HSE06 on r2SCAN geometries predicts that an O atom (bonded to 3 Ga and 1 Zn at 1.91 to 2.12 Å) in melt-quenched amorphous InGaZnO4 (quench rate 270 K/ps) (pristine structure from quench run 8) (remark: such values missed their lab check; a learned potential made the glass) has a quadrupole coupling C_Q of ¹⁷O of -3.35 MHz.